Computed values

According to r2SCAN meta-GGA, a FeMo8Ta(101) slab in P4/m has a surface energy σ of 3.22 J m⁻².
According to HSE06 hybrid DFT, Cs3VTe3S in Pnma has a computed VBM–CBM gap of 1.75 eV.
At the Boltzmann equation in PET-MAD, on a structure that the potential relaxed and DFT didn't level, Y2CTe in Fd-3m (temperature: 300) shows a directionally averaged lattice contribution to the thermal conductivity at 300 K (MLFF + BTE) of 2.18 W m⁻¹ K⁻¹, a largest principal value of the lattice thermal conductivity tensor at 300 K (machine learning interatomic potential, phonon BTE) of 2.18 W m⁻¹ K⁻¹, a MLIP-BTE phonon thermal conductivity at 300 K, minimised over all directions of 2.18 W m⁻¹ K⁻¹, a κL,max/κL,min at 300 K (MLIP, BTE) of 1.00, an average isotopically pure lattice thermal conductivity at 300 K (BTE, machine-learning potential) of 2.18 W m⁻¹ K⁻¹ and a mode-averaged relative phonon linewidth ⟨Γ/ω⟩ (MLFF + BTE, 300 K) of 3.71 %.
At the Boltzmann equation in the hybrid HSE06 level, TiBa2O4 in P2_1/c (temperature: 300) shows an orientationally averaged κph at T = 300 K from the BTE with HSE06 force constants of 1.09 W m⁻¹ K⁻¹, a lattice contribution to the thermal conductivity at 300 K, minimized over direction (Boltzmann equation, HSE06 hybrid functional) of 0.95 W m⁻¹ K⁻¹, a highest-to-lowest directional ratio of lattice thermal conductivity κl at 300 K obtained by solving the BTE with HSE06 of 1.38, a mean phonon Γ/ω (HSE06, 300 K) of 5.7 % and a proportion of κ_lat carried by interband phonon tunnelling at 300 K in HSE06 of 35 %.
According to r2SCAN+U, La2Gd2Cu2TiO10 in P21/c has a lowest Γ-point optical vibrational wavenumber of 43 1/cm.
According to r2SCAN+rVV10, Mg3Sb2 in I-42d has a magnetic moment per atom of 0.00 μB/atom.
According to r2SCAN meta-GGA, Li2Cu5Zn5 in Pmm2 has a ratio of the two largest principal plasma energies (smaller/larger) of 0.99, a planar-surface αs of 17 %, a visible light transmittance of a film 10 nm thick of 52 %, a localized surface plasmon resonance quality factor −ε1/ε2 at 532 nm of 2.23, a reflectance at 532 nm of 78 % and a polarization-dependent reflectance difference (532 nm) of 2 points.
At the strained cells' levels (r2SCAN, without spin-orbit coupling) level, SbP in Pnma (temperature: 600, bands: hse06, carriers: electrons, doping: 19) shows a deformation potential Ξ of the conduction band of 6.6 eV.
At the DFT (PBEsol) level, Cu2YCa2Si2S in R-3m shows an electrical resistivity at 300 K of 21.5 μΩ cm.
According to r2SCAN meta-GGA, SrMg3Hg2 in P6/mmm has a hyperbolic bandwidth of 0.00 eV, a CIELAB chroma C*ab of 7, a L* of 87, an a* value of 0.00, a CIELAB b* of 7 and a minimum plasma frequency over polarization directions of 4.88 eV.
At the rev-vdW-DF2 level, NF3 in R3c shows a magnetic moment per atom of 0.00 μB/atom.
At the r2SCAN+U level, V2ThMgO8 in P2_1 shows a V/N of 13.5 Å3/atom.
At the r2SCAN+rVV10 level, MgPb4Se5 in I4/m shows a computed VBM–CBM gap of 1.09 eV.
At the r2SCAN, for the best-conducting or the mean polarisation level, B2 IrAl in Pm-3m (wavelength: 633, thickness: 10) (remark: above a zero of ε1 at 0.85 eV that is too damped to count) shows a lowest plasmon energy (best-conducting or mean polarization) of 21.42 eV.
According to r2SCAN+rVV10, ZnCdHg2Se4 in I-42m (temperature: 300) has a c-axis lattice thermal conductivity at 300 K from the Boltzmann transport equation with r2SCAN of 0.48 W m⁻¹ K⁻¹.
At the r2SCAN's bands fitted to HSE06's (with spin-orbit coupling) level, Ag2ZnSiTe4 in I-42m (temperature: 600, bands: hse06, carriers: electrons, doping: 19) shows a HSE06 band gap of the underlying bands, including spin–orbit coupling of 0.75 eV.